{"compound": "LaAgAs", "space_group": "P63/mmc", "method": "HISS", "incompressibility [GPa]": 80}